DFT results

Ba2SrMgO [P4/mmm] by LAK (remark: doubtful: the cell and its end members may not have kept one structure) -> mixing enthalpy with respect to Pm-3m Ba3MgO and Pm-3m Sr3MgO 5.291 meV/atom